Simulation summary

* CsRb2YI6 (space group R3, No. 146), Se substituting for I (site 1 of 2), 1/18 substitution: r2SCAN+D3(BJ)-ATM total spin moment ms of the cell 1 μ_B, maximum local spin moment 0.542 μ_B
* LaRh2CoGa4 (space group R-3m, No. 166): r2SCAN+SOC DOS within ~0.4 eV of EF 0.452 states/eV per atom
* NaSnF2Cl (space group P21/m, No. 11), (010) facet, film 9.9 angstroms in thickness: GGA-PBEsol calculated Eg^dir 3.805 eV
* Ta3Nb2N5 (space group P-6m2, No. 187), C substituting for N (next to 6 Nb), 20% C doping: GGA-PBEsol DOS within ~0.4 eV of EF 0.307 states/eV per atom
* Ti5Se4 (space group I4/m, No. 87), Pt substituting for Ti (12-fold site), 1/15 substitution: r²SCAN cell parameter a 9.751 angstrom, cell parameter along the c axis 3.432 angstrom, mean dopant–neighbour distance over the 12 closest atoms 2.824 angstrom, change in cell volume per atom -0.382 %
* Mg2HgZnS4 (space group P3m1, No. 156), (11-20) facet, film 6.0 angstroms in thickness: PBEsol+D3(BJ) calculated bandgap 2.46 eV
* ScSnO2 (space group R-3m, No. 166), (11-20) facet, film 6.4 angstroms in thickness: MS1 valence band maximum below the vacuum level 3.69 eV
* SnS2 (space group R-3m, No. 166), Cr substituting for Sn (site 1 of 2), 1/12 substitution: HISS calculated width of the largest electronic gap close to EF 1.550 eV, calculated energy gap between occupied and unoccupied states 0.285 eV, total spin moment ms of the cell 2 μ_B, maximum local spin moment 3.076 μ_B [observed: undoped SnS2 (P-3m1): band gap 2.2 eV (298 K, direct)]
* delafossite ScCuO2 (space group R-3m), (11-20) surface, 8.0 Å film: PET-OMAD-S+D3(BJ) (machine-learned potential) surface energy 1.51 J/m²
* La3FeAl3Si2 (space group P31m): r2SCAN+rVV10 DOS within ~0.4 eV of EF 0.520 states/eV per atom
* ScBiSb2Se6 (space group Cm, No. 8), two-dimensional (2D) nanosheet, number of layers: 1: HISS calculated bandgap 1.51 eV
* SrNi4P2 (space group P42/mnm, No. 136), (001) facet, film 3.5 angstroms in thickness: GGA-PBEsol calculated bandgap 0.00 eV
* YNbN2 (space group P63/mmc, No. 194): MS1 (remark: doubtful: it includes the strain energy of another functional's geometry) formation energy -1.48 eV per atom
* Ca2TiIr3 (space group P63/mmc, No. 194), neutral Ca-on-Ir antisite, 36-atom host supercell: mBEEF DOS within ~0.4 eV of EF 0.619 states/eV per atom
* Ca2Ag3Au5P4 (space group Pm, No. 6): GGA-PBEsol mean atomic volume 18.4 A^3/atom
* ScInTe2 (space group R-3m, No. 166), (11-20) facet, film 10.4 angstroms in thickness: r²SCAN surface energy 0.48 J/m²
* Fe2Pt4Ni3 (space group C2/m): HSE DOS within ~0.2 eV of EF 0.311 states/eV per atom, spin polarization near the Fermi level -33.43 %, maximum local spin moment 3.639 μ_B
* ErTiGe (space group P4/nmm, No. 129), (001) facet, film 7.6 angstroms in thickness: optPBE-vdW DOS within ~0.2 eV of EF 2.704 states/eV per atom, spin polarization near the Fermi level -68.80 %, maximum local spin moment 2.443 μ_B
* MnGeSe4 (space group P2/m), sheet, 1 layer: rVV10 WF 5.59 eV
* MgSc2Ir (space group P4/mmm), (110) surface, 13.2 Å film: HSE WF 3.58 eV
* Zr3VIn2C2 (space group P3m1), P substituting for C (next to 3 V and 3 Zr), 1 in 8: r²SCAN spin polarization near the Fermi level 0.05 %, maximum local spin moment 1.434 μ_B
* B2 NpAs: AM05 magnetic moment per atom 1.93 μ_B/atom
* RuCuO4 (space group Pnc2): r2SCAN+rVV10 DOS within ~0.4 eV of EF 0.550 states/eV per atom
* RbLaTl2Br6 (space group R3, No. 146): GGA-PBEsol static dielectric constant 8.6